RPBE gives the (112) AlCuNi6 surface (P4/mmm, no. 123) a hydrogen adsorption energy calculated with the RPBE functional of -0.59 eV, an E_ads of CH3 (RPBE) of 0.70 eV and an E_ads(H) − E_ads(CH3) (RPBE) of -1.28 eV.
RPBE predicts that the (001) Mn2RuSn3 surface (Cmmm, no. 65) has a hydrogen adsorption energy calculated with the RPBE functional of -0.64 eV, a nitrogen adsorption energy calculated with the RPBE functional of -0.56 eV and a difference in energy of adsorption (H minus N) at the GGA-RPBE level of -0.079 eV.
RPBE predicts that the (111) Al9Co2 surface (P21/c, no. 14) has a hydrogen adsorption energy calculated with the RPBE functional of -0.281 eV, an E_ads of CO (RPBE) of -1.82 eV and an E_ads(H) − E_ads(CO) (RPBE) of 1.54 eV.
RPBE gives the (110) Co4Fe5 surface (I4/mmm, no. 139) (slab: large) a hydrogen adsorption energy calculated with the RPBE functional of -0.45 eV, an E_ads of CH3 (RPBE) of 0.67 eV and an E_ads(H) − E_ads(CH3) (RPBE) of -1.11 eV.
RPBE predicts that the (010) ordered Mg0.25Zn0.75O surface (Pmn21, no. 31) has a hydrogen adsorption energy calculated with the RPBE functional of 0.22 eV.
RPBE gives the (001) surface of Ca4Mg3 (I4/mmm) (slab: large) a hydrogen adsorption energy calculated with the RPBE functional of -0.31 eV, a sulfur adsorption energy calculated with the RPBE functional of -3.38 eV and a difference in energy of adsorption (H minus S) at the GGA-RPBE level of 3.07 eV.
RPBE predicts that the (010) surface of Fe2Ir (Cmcm) has a hydrogen adsorption energy calculated with the RPBE functional of -0.43 eV, an E_ads of CH3 (RPBE) of 0.76 eV and an E_ads(H) − E_ads(CH3) (RPBE) of -1.19 eV.
RPBE predicts that the (100) surface of Fe13Ge3 (Pm-3m) has a hydrogen adsorption energy calculated with the RPBE functional of -0.31 eV, a nitrogen adsorption energy calculated with the RPBE functional of -0.97 eV and a difference in energy of adsorption (H minus N) at the GGA-RPBE level of 0.658 eV.